Formula	Case	Theory	Remark	Result
pristine (100) surface of TiN	reaction Mo(NtBu)2(NMe2)2 → Mo(NtBu)2(NMe2)* + NMe2* (Mo(NtBu)2(NMe2)2 = bis(tert-butylimido)bis(dimethylamido)molybdenum) at a full inhibitor layer of 3-hexyne (bound by hexyne → C6H9* + ½ H2; 2.8 per nm²), slab cell with a surface area of 1.78 nm²	rev-vdW-DF2//r2SCAN+rVV10	not checked against measurements; a product has no bond to the surface, and might desorb; other bonds change too; the inhibitors move aside, over an unknown barrier	reaction energy (from the separated reactants to the adsorbed products) 0.72 eV
surface reaction SiCl2_ads → SiCl_ads + Cl_ads on C54-type TiSi2(131) terminated by both Si and Ti atoms (axis convention a < b < c)	-	optB88-vdW//rev-vdW-DF2	not checked against measurements	reaction energy (each species adsorbed separately) -0.27 eV